DFT results

Compound  Symmetry  Functional  Remark  Formation energy from the elements [eV/atom]
BAl$_{4}$PSb$_{4}$  R3m  optB88-vdW  doubtful: it includes the strain energy of another functional's geometry  -0.1